Calculated properties

At the rigid-ion Morse (force field) level, barium tetratitanate (space group Pmmn) shows a volume of 13 Å³ per atom.